Mg2Zn, (001) film, about 10 Å thick ({0001} on the underlying hexagonal axes), with Cd for the outermost Mg by PBE (remark: doubtful) => density of states within about 0.2 eV of the Fermi level 0.380 states/eV per atom
Rb3Bi in P63/mmc, neutral Bi vacancy, 24-atom cell by PBE+D3(BJ) => density of states within about 0.4 eV of the Fermi level 0.289 states/eV per atom